interface between TiSi3 and a-HfO2
functional: r²SCAN
remark: a learned potential made the glass; this method failed a lab check: effective work function on HfO₂
effective work function (EWF): 3.822 eV

interface between crystalline Zr and a-HfSiO4
functional: r²SCAN
remark: a learned potential made the glass; this method failed its lab check
effective work function (EWF): 3.813 eV

largely disordered Lu3W on amorphous ZrO2
functional: r²SCAN
remark: a learned potential made the glass; this method failed its lab check
effective work function (EWF): 3.449 eV

interface between crystalline ZrN and a-HfSiO4, with 4.5 O/nm² at the interface
functional: r²SCAN
remark: a learned potential made the glass; this method failed its lab check
effective work function (EWF): 4.373 eV

interface between CaIn and a-SiO2
functional: r²SCAN
remark: a learned potential made the glass
effective work function (EWF): 2.996 eV
work function of the metal surface exposed by separating the interface: 2.657 eV

largely disordered Zr3Al on amorphous HfO2 with 7 O/nm² between them
functional: r²SCAN
remark: a learned potential made the glass; this method failed its lab check
effective work function (EWF): 3.415 eV

interface between crystalline RuW and a-HfO2, with 7 O/nm² at the interface
functional: r²SCAN
remark: a learned potential made the glass; this method failed its lab check
effective work function (EWF): 5.072 eV

interface between Mo3Ca and a-HfO2
functional: r²SCAN
remark: a learned potential made the glass; this method failed a lab check: effective work function on HfO₂
effective work function (EWF): 3.251 eV

interface between crystalline V3TiN4 and a-Al2O3, with 4.5 O/nm² at the interface
functional: r²SCAN
remark: a learned potential made the glass; this method failed its lab check
effective work function (EWF): 5.461 eV

interface between largely disordered ScZn and a-HfO2, with 4.5 O/nm² at the interface
functional: r²SCAN
remark: a learned potential made the glass; this method failed its lab check
effective work function (EWF): 3.580 eV

interface between crystalline Hf3MoN4 and a-HfSiO4, with 2 O/nm² at the interface
functional: r²SCAN
remark: a learned potential made the glass; this method failed its lab check
effective work function (EWF): 4.351 eV

interface between CrIr and a-Al2O3
functional: r²SCAN
remark: a learned potential made the glass; this method failed a lab check: effective work function on HfO₂
effective work function (EWF): 4.489 eV

interface between largely disordered Mg3Ba and a-Al2O3
functional: r²SCAN
remark: a learned potential made the glass; this method failed its lab check
effective work function (EWF): 3.038 eV

interface between largely disordered BaNb and a-Al2O3, with 7 O/nm² at the interface
functional: r²SCAN
remark: a learned potential made the glass; this method failed its lab check
effective work function (EWF): 3.250 eV

MoSc on amorphous ZrO2
functional: r²SCAN
remark: a learned potential made the glass; this method failed a lab check: effective work function on HfO₂
effective work function (EWF): 3.607 eV

crystalline Hf3ZrN4 on amorphous HfSiO4 with 2 O/nm² between them
functional: r²SCAN
remark: a learned potential made the glass; this method failed its lab check
effective work function (EWF): 4.075 eV

interface between crystalline Hf3TiC4 and a-HfO2, with 2 O/nm² at the interface
functional: r²SCAN
remark: a learned potential made the glass; this method failed its lab check
effective work function (EWF): 3.521 eV

interface between Mn3Zr and a-ZrO2
functional: r²SCAN
remark: a learned potential made the glass; this method failed a lab check: effective work function on HfO₂
effective work function (EWF): 3.813 eV

interface between crystalline Au and a-Al2O3
functional: r²SCAN
remark: a learned potential made the glass; this method failed its lab check
effective work function (EWF): 5.312 eV

interface between crystalline NbZrN2 and a-ZrO2, with 2 O/nm² at the interface
functional: r²SCAN
remark: a learned potential made the glass; this method failed its lab check
effective work function (EWF): 4.004 eV

interface between largely disordered CuTi and a-HfO2, with 4.5 O/nm² at the interface
functional: r²SCAN
remark: a learned potential made the glass; this method failed its lab check
effective work function (EWF): 3.874 eV

interface between Pb3Co and a-Al2O3
functional: r²SCAN
remark: a learned potential made the glass; this method failed a lab check: effective work function on HfO₂
effective work function (EWF): 4.096 eV

interface between crystalline Pt3Al and a-HfO2, with 7 O/nm² at the interface
functional: r²SCAN
remark: a learned potential made the glass; this method failed its lab check
effective work function (EWF): 5.976 eV

interface between Re3Zr and a-ZrO2
functional: r²SCAN
remark: a learned potential made the glass; this method failed a lab check: effective work function on HfO₂
effective work function (EWF): 3.911 eV